Computed values

Crystal	Case	Method	Remark	Initial-state contribution to the defect-induced Si 2p binding-energy shift of an atom 1.5 Å from the defect's center [eV]	Initial-state contribution to the defect-induced O 1s binding-energy shift of an atom 2.3 Å from the defect's center [eV]	Initial-state contribution to the defect-induced Si 2p binding-energy shift of an atom 2.6 Å from the defect's center [eV]	Initial-state contribution to the defect-induced O 1s binding-energy shift of an atom 2.6 Å from the defect's center [eV]	Initial-state contribution to the defect-induced Si 2p binding-energy shift of an atom 2.9 Å from the defect's center [eV]	Initial-state contribution to the defect-induced Si 2p binding-energy shift ΔE_B of an individual atom 3.1 Å from the defect center (algebraically lower of 2 distinct shifts at that distance) [eV]
Si(110)–SiO2 interface	interstitial H (charge -1; 0.1 Å into the Si from the interface; nearest its centre are H at 0.0 Å, Si at 1.5 Å and O at 2.3 Å) in a stack	PBEsol on HSE06 geometries	atoms' shifts narrowly missed their lab check; one small model of the interface	-0.86	-1.09	-0.83	-0.32	-0.41	-0.44